First-principles data

1. ordered Sb2Se1.5TeS0.5 (Pm): PBE+D3(BJ) volume 27.6 Å³ per atom
2. ordered Sn0.5Ge0.5S0.5Te0.5(11-20) (R3m), 4.2 Å slab: LDA E_vac − E_CBM 4.07 eV
3. Fe2CoNi (P4/mmm), (110) surface, 4.1 Å film: revPBE computed bandgap energy 0.00 eV
4. YInN2(100) (P4/nmm), 6.9 Å slab: PBE E_vac − E_CBM 3.63 eV
5. ordered Hf1.5Ti0.5NbN3(100) (C2/m), 13.4 Å slab: PBE average nearest-neighbor distance ⟨d_NN⟩ 2.176 Å, distance between the top and bottom atomic planes of the slab 11.45 Å, shortest interatomic distance 2.113 Å
6. Au (Fm-3m), O_i (q = 0), supercell size: 27 atoms, reference: pure elements: rVV10 (remark: doubtful: it includes the strain energy of another functional's geometry) energy of formation 1.54 eV
7. Y2InGaAl2N6 (P1), neutral In-on-Y antisite (site 1 of 2), 36-atom cell: PBE computed largest eigenvalue gap in the neighborhood of the Fermi level 1.949 eV, computed energy gap between occupied and unoccupied states 1.949 eV
8. CoRhAl6 (P-6m2), Si_Al (next to 3 Rh), substitution level 1/24: PBE electronic density of states near the Fermi level (within about 0.4 eV) 0.269 states/eV per atom